Ag$_{5}$Pt$_{7}$ (P2/m, no. 10), neutral vacancy on the Pt sublattice (VPt) (next to 7 Ag and 5 Pt), 24-atom cell
functional: r2SCAN-L
density of states within about 0.4 eV of the Fermi level: 0.811 states/eV per atom

RhHfP (P31m, no. 157), neutral Hf on the Rh site (HfRh), 27-atom cell
functional: WC
density of states within about 0.4 eV of the Fermi level: 0.475 states/eV per atom

cubic Al$_{3}$Ti, Li at the Al position (LiAl), 1 in 24
functional: r2SCAN+rVV10
density of states within about 0.4 eV of the Fermi level: 0.483 states/eV per atom

TiCoPdGa (I-4m2), Zn substituting for Ga, 1 in 8
functional: HISS
density of states within about 0.4 eV of the Fermi level: 0.193 states/eV per atom

Al$_{2}$InLa$_{9}$ (P4/mmm, no. 123)
functional: PBEsol
density of states within about 0.4 eV of the Fermi level: 1.179 states/eV per atom

Sn$_{2}$In$_{3}$IrLa$_{3}$ (P$\bar{6}$2m, no. 189), Y at the La position (YLa), 16.7% Y
functional: WC
density of states within about 0.4 eV of the Fermi level: 0.429 states/eV per atom

CuLa$_{2}$Si$_{2}$ (C2/m, no. 12)
functional: r²SCAN
density of states within about 0.4 eV of the Fermi level: 0.578 states/eV per atom

PtGaSi (F-43m), Sb substituting for Si, 1 in 8
functional: LDA
density of states within about 0.4 eV of the Fermi level: 0.291 states/eV per atom